Calculated properties

According to r2SCAN+U, Cu₂CoSiO₅ (#12) has a heat of formation of -1.67 eV/atom.
According to the study of doping limits (r2SCAN, against HSE06's band edges), NaNdO2 (R-3m) has a p-type doping limit relative to the valence band maximum of 1.41 eV and an E_CBM − E_pin for n-type doping of 1.39 eV.
According to r2SCAN meta-GGA, HgGa₄P₄Se (#160) has a D_calc of 5.22 g/cm3, an energy relative to competing phases of 29 meV atom⁻¹ and a cohesive energy of the solid of 3.23 eV/atom.
At the HSE06 hybrid DFT level, Ag₂ZrTeO₆ (#148) shows a heat of formation of -1.47 eV/atom.
According to r2SCAN+rVV10, AgZnGaS₃ (#8) has a lowest energy change on exchanging the positions of two dissimilar atoms of 0.20 eV.
At the r2SCAN meta-GGA level, cubic Laves phase SrPd₂ (#227) shows a calculated bandgap of 0.00 eV.
According to r2SCAN+rVV10, La3Nd2Sn4 (P21/c) has a volume of 32.2 Å^3/atom.
At the the RPA on formation and cohesion (on r2SCAN's orbitals) level, Ta2GaC MAX phase (P63/mmc) shows a ΔEf^RPA of -0.61 eV/atom and a cohesive energy E_coh from ACFDT-RPA of 7.10 eV/atom.
According to r2SCAN meta-GGA, TmPt₃Si₂ (#74) has a D_calc of 13.54 g/cm3, an energy relative to competing phases of 187 meV atom⁻¹ and an electronic DOS g(EF) of 0.43 per eV per atom.
According to r2SCAN+rVV10, wurtzite LiBr (#186) has an electron density-of-states effective mass of 0.41 m₀, a hole DOS mass of 2.45 m₀, a minimum CB to CB+1 separation ΔE_min around the CBM of 1.92 eV, an effective electron mass mn* in the direction of lowest mass of 0.41 m₀, a m*e along the heaviest axis of 0.42 m₀ and an energy separation between the CBM and the opposite-spin conduction band edge of 0.00 eV.
At the r2SCAN+rVV10 level, the (010) facet of AgCdAlTe₃ (#8) shows an E_vac − E_CBM (semilocal DFT) of 3.92 eV and a semi-local DFT ionization potential (IP) of 4.96 eV.
According to r2SCAN+rVV10, CaZn₂F₆ (#162) has a heat of formation of -3.15 eV/atom.
According to r2SCAN+rVV10, the (110) facet of chalcopyrite CuGaTe₂ (against: water) has a semi-local DFT ionization potential (IP) of 4.77 eV and an E_vac − E_CBM (semilocal DFT) of 3.98 eV.
At the r2SCAN+U level, a neutral O vacancy in LiNiSbO4 (Imma) shows a change in net spin moment caused by a single vacancy of 0.00 μ_B.
According to r2SCAN meta-GGA, the (0001) facet of Sc₂ZrC₂ (#166) has a vacuum work function of 4.21 eV.
At the r2SCAN+rVV10 level, Bi2GeS4 (R-3m) shows a D_calc of 6.05 g/cm3, an energy relative to competing phases of 68 meV atom⁻¹ and a cohesive energy of the solid of 3.41 eV/atom.